Co₃Ni₂Ag₃ intermetallic in #65 by PET-OMat-S (machine-learned potential) → volume per atom 13.4 Å^3/atom
Mg2HfZr3N6 in C2/m by SevenNet-0 (machine-learned potential) → volume per atom 11.8 Å^3/atom
Ga₂BN₂P in #44 by r2SCAN → volume per atom 11.6 Å^3/atom
ordered Mo₀.₂₅W₀.₇₅Pt in #42 by PET-OMAD-S (machine-learned potential) → volume per atom 15.0 Å^3/atom
Sc₄AsS₃ in #65 by r2SCAN → volume per atom 18.5 Å^3/atom
Nb₂Au₁₂ZnNi intermetallic in #139 by PBEsol → volume per atom 16.5 Å^3/atom
Ti2Ir in I4/mmm by r2SCAN → volume per atom 15.3 Å^3/atom
CsRbTe₃ (cesium rubidium telluride) in #36 by PET-OMat-S (machine-learned potential) → volume per atom 45.9 Å^3/atom
Sr₄Li₄CuAg₃O₈ in #6 by SevenNet-0 (machine-learned potential) → volume per atom 15.5 Å^3/atom
MgMo₂Ni₃ intermetallic in #123 by PBEsol → volume per atom 12.9 Å^3/atom
Cd3Hg2S4Se in I-4m2 by PET-MAD-S 1.6+D3(BJ) (machine-learned potential) → volume per atom 26.0 Å^3/atom
Nb2Mn2Ru2AlGa in P-4m2 by MACE-MPA-0 (machine-learned potential) → volume per atom 14.5 Å^3/atom